Simulation summary

1. TiPtGe (P-43m): M11-L density of electronic states g(E) within roughly 0.4 eV on either side of the Fermi level 0.543 states/eV per atom
2. NTe (Cmcm), started as P21/c: rev-vdW-DF2 density of electronic states g(E) within roughly 0.4 eV on either side of the Fermi level 0.240 states/eV per atom, GH 19.62 GPa, VRH Young's modulus 50.41 GPa, ΔE relative to Cmcm 0.47 meV atom⁻¹, Voigt-Reuss-Hill Poisson ratio ν_VRH 0.285
3. monoclinic CrNbMo2W2C6 (Cm), biaxial ε∥ = -2.4%, (001) plane: TASK density of electronic states g(E) within roughly 0.4 eV on either side of the Fermi level 0.304 states/eV per atom
4. monoclinic Co4AsP3Te4 (Cm): TASK density of electronic states g(E) within roughly 0.4 eV on either side of the Fermi level 0.205 states/eV per atom
5. trigonal intermetallic Pt7Ni2 (P-31m), ferromagnetic: DFT-r2SCAN density of electronic states g(E) within roughly 0.4 eV on either side of the Fermi level 0.925 states/eV per atom, degree of spin polarisation around EF -31.11 %, largest local spin magnetic moment μ_spin 1.170 Bohr magnetons
6. cubic Sb2Ir2O7 (Fd-3m): WC density of electronic states g(E) within roughly 0.4 eV on either side of the Fermi level 0.341 states/eV per atom
7. trigonal palladium gold telluride (Pd2AuTe6) (P-31m), P-31m ordering, 33% unlike pairs: OFR2 density of electronic states g(E) within roughly 0.4 eV on either side of the Fermi level 0.532 states/eV per atom
8. orthorhombic gallium arsenide (GaAs) (Cmcm): WC density of electronic states g(E) within roughly 0.4 eV on either side of the Fermi level 0.348 states/eV per atom
9. 4Hc-tantalum diselenide, biaxial ε∥ = +0.5%, (0001) plane: HSE06+D3(BJ) density of electronic states g(E) within roughly 0.4 eV on either side of the Fermi level 0.514 states/eV per atom
10. orthorhombic titanium tantalum carbide (Ti3TaC3) (Cmcm): HSEsol+SOC density of electronic states g(E) within roughly 0.4 eV on either side of the Fermi level 0.287 states/eV per atom
11. trigonal ordered WSnS2.5Se1.5 (P3m1): EV93 density of electronic states g(E) within roughly 0.4 eV on either side of the Fermi level 0.276 states/eV per atom
12. orthorhombic Sc4GeSe3 (Fmmm): DFT-PBEsol density of electronic states g(E) within roughly 0.4 eV on either side of the Fermi level 0.406 states/eV per atom
13. Ge4Si5C3 (P3m1), -0.8% biaxial strain in the (0001) plane: DFT-r2SCAN density of electronic states g(E) within roughly 0.4 eV on either side of the Fermi level 0.111 states/eV per atom, E_strain 1.354 meV atom⁻¹, mean in-plane normal stress in the tension-positive convention -1.652 GPa
14. SnSi7C3Ge5 (R3m), +1.5% shear strain between [1-100] and [11-20]: DFT-HSE06 density of electronic states g(E) within roughly 0.4 eV on either side of the Fermi level 0.048 states/eV per atom, E_strain 0.793 meV atom⁻¹, shear stress 0.961 GPa
15. monoclinic MoVGe3As (Cm): DFT (LDA) density of electronic states g(E) within roughly 0.4 eV on either side of the Fermi level 0.408 states/eV per atom
16. triclinic intermetallic FeMn3Pt3 (P1): DFT-PBEsol density of electronic states g(E) within roughly 0.4 eV on either side of the Fermi level 1.005 states/eV per atom, largest local spin magnetic moment μ_spin 3.326 Bohr magnetons
17. orthorhombic intermetallic HfPt6Al (Amm2): OFR2 density of electronic states g(E) within roughly 0.4 eV on either side of the Fermi level 0.468 states/eV per atom
18. monoclinic Hg2SnSTe2 (C2/m), with the lattice vectors of SnPb2STe2: MS0 density of electronic states g(E) within roughly 0.4 eV on either side of the Fermi level 0.350 states/eV per atom
19. trigonal Ge3Si2C (P3m1), pressurized to 4 GPa: rMS-RPBEl density of electronic states g(E) within roughly 0.4 eV on either side of the Fermi level 0.117 states/eV per atom
20. TiW2CuCo8 (P3m1): DFT-PBEsol density of electronic states g(E) within roughly 0.4 eV on either side of the Fermi level 1.293 states/eV per atom, degree of spin polarisation around EF -5.22 %, largest local spin magnetic moment μ_spin 0.545 Bohr magnetons
21. NiPdAuZn3 (I4/mmm): DFT-r2SCAN density of electronic states g(E) within roughly 0.4 eV on either side of the Fermi level 0.312 states/eV per atom
22. hexagonal scandium vanadium boride (ScV2B6) (P6/mmm), P6/mmm ordering, 42% unlike pairs: DFT-HSE06 density of electronic states g(E) within roughly 0.4 eV on either side of the Fermi level 0.224 states/eV per atom
23. triclinic MoSeTe (P1): DFT (LDA) density of electronic states g(E) within roughly 0.4 eV on either side of the Fermi level 0.336 states/eV per atom
24. orthorhombic In7P3AsSb3 (Imm2): DFT-r2SCAN density of electronic states g(E) within roughly 0.4 eV on either side of the Fermi level 0.451 states/eV per atom
25. HfTiCo2B6 (C2/m): DFT-PBEsol density of electronic states g(E) within roughly 0.4 eV on either side of the Fermi level 0.273 states/eV per atom
26. orthorhombic intermetallic Ta6CrMo5 (Immm), biaxial ε∥ = +3%, (010) plane: HSE12 density of electronic states g(E) within roughly 0.4 eV on either side of the Fermi level 0.643 states/eV per atom
27. cubic hafnium gallium sulfide (Hf4GaS8) (F-43m), with the lattice vectors of Ti4GaS8: DFT-HSE06 density of electronic states g(E) within roughly 0.4 eV on either side of the Fermi level 0.246 states/eV per atom, GH 35.80 GPa, VRH Young's modulus 97.91 GPa, elastic modulus C11 165.7 GPa, elastic modulus C12 102.0 GPa, elastic modulus C44 38.69 GPa
28. rhombohedral barium cobalt nickel oxide (BaCoNi3O8) (R-3m): DFT-HSE06 density of electronic states g(E) within roughly 0.4 eV on either side of the Fermi level 0.200 states/eV per atom, degree of spin polarisation around EF 100 %, largest local spin magnetic moment μ_spin 0.463 Bohr magnetons
29. orthorhombic intermetallic VCo5Ga6 (Immm), +3% (010) biaxial strain, out-of-plane dimension fixed: DFT-PBEsol density of electronic states g(E) within roughly 0.4 eV on either side of the Fermi level 0.707 states/eV per atom, degree of spin polarisation around EF 5.46 %, largest local spin magnetic moment μ_spin 1.576 Bohr magnetons, mean in-plane normal stress in the tension-positive convention 10.18 GPa
30. tetragonal copper indium germanide (Cu9In2Ge) (P4/mmm), biaxial ε∥ = -1%, (110) plane: r2SCAN+SOC density of electronic states g(E) within roughly 0.4 eV on either side of the Fermi level 0.292 states/eV per atom, E_strain 1.952 meV atom⁻¹, mean in-plane normal stress in the tension-positive convention -2.304 GPa
31. AuCu3-type Al3Pu, biaxial ε∥ = +4.5%, (001) plane: DFT (LDA) density of electronic states g(E) within roughly 0.4 eV on either side of the Fermi level 1.160 states/eV per atom, E_strain 38.45 meV atom⁻¹, mean in-plane normal stress in the tension-positive convention 6.693 GPa
32. orthorhombic tungsten vanadium oxide (WV3O8) (Cmmm), +2% (001) biaxial strain, out-of-plane dimension fixed: DFT-PBEsol density of electronic states g(E) within roughly 0.4 eV on either side of the Fermi level 0.500 states/eV per atom, degree of spin polarisation around EF 58.54 %, largest local spin magnetic moment μ_spin 1.418 Bohr magnetons, E_strain 12.87 meV atom⁻¹, mean in-plane normal stress in the tension-positive convention 10.13 GPa